DFT results

crystal & system & theory & remark & result \\
\hline
amorphous In-Zn oxide (In:Zn = 1:1) & O atom (bonded to 1 In and 3 Zn; 3.11 Å from the defect) at an O vacancy holding one H (charge +1; as H on metal; the missing O was bonded to 1 In and 3 Zn; nearest metals Zn at 2.0 Å, In at 2.2 Å, Zn at 2.3 Å, In at 3.0 Å and Zn at 3.1 Å) & r²SCAN & such values missed their lab check; a learned potential made the glass; includes a lasting rearrangement of the glass & C_Q(¹⁷O) 2.79 MHz; η_Q 0.62 \\
amorphous In-Ga-Zn-O (In:Ga:Zn = 4:1:1) & O atom (bonded to 3 In and 1 Zn at 2.06 to 2.24 Å), quenched structure 7, no defects & r2SCAN with semicore states & such values missed their lab check; a learned potential made the glass & C_Q(¹⁷O) -2.88 MHz \\